Calculated properties

At the DFT-r2SCAN level, HfTiC2 [Pmmn] shows a lattice constant a of 3.176 Å, a lattice constant b of 4.511 Å, a lattice constant c of 6.342 Å, a density of 9.150 g/cm³, a mean distance to the nearest neighbour of 2.212 Å and a shortest distance between two atoms of 2.185 Å.
According to r2SCAN+D3(BJ), a Cl dopant on a S site (ClS) (site 3 of 3) in HfZrS$_3$Te [P$\bar{3}$m1, No. 164] (substitution level 1/18) has a lattice constant a of 3.714 Å, a lattice constant c of 24.59 Å, a mean distance from the doped site to its 3 nearest neighbours of 2.694 Å and a change in volume per atom of -0.171 %.
According to DFT-r2SCAN, HfTi$_2$Bi [P2$_1$/m, No. 11] has a lattice constant a of 3.965 Å, a lattice constant b of 3.964 Å, a lattice constant c of 10.58 Å, a density of 9.827 g/cm³, a mean distance to the nearest neighbour of 2.882 Å and a mean distance from Bi to its 9 nearest neighbours of 2.963 Å.
At the DFT-r2SCAN level, cubic double perovskite Sr$_2$GaTaO$_6$ shows a lattice constant a of 7.893 Å.
According to DFT-r2SCAN, Au$_2$Ag$_3$In$_2$ [C2/m, No. 12] has a lattice constant a of 9.699 Å, a lattice constant b of 4.046 Å, a lattice constant c of 6.734 Å, a density of 11.98 g/cm³, a mean distance to the nearest neighbour of 2.899 Å and a β of the conventional cell of 96.56 °.
At the DFT-r2SCAN level, O substituting for N (site 3 of 3) in Hf2MoN3 [P-6m2] (1 in 24) shows a lattice constant a of 3.039 Å, a lattice constant c of 16.59 Å, a mean distance from the doped site to its 6 nearest neighbours of 2.272 Å and a change in volume per atom of -0.004 %.
According to DFT-r2SCAN, In substituting for V in CaV2O5 [Pmmn] (1 in 8) (remark: not the ground state) has a lattice constant a of 3.595 Å, a lattice constant b of 11.36 Å, a lattice constant c of 4.979 Å, a mean distance from the doped site to its nearest neighbour of 1.961 Å and a change in volume per atom of 1.689 %.
At the DFT-PBEsol level, Zn$_2$Si$_2$PAs$_3$ [C2, No. 5] shows a lattice constant a of 12.10 Å, a lattice constant b of 5.544 Å, a lattice constant c of 5.522 Å, a density of 4.445 g/cm³, a mean distance to the nearest neighbour of 2.326 Å and a β of the conventional cell of 116.8 °.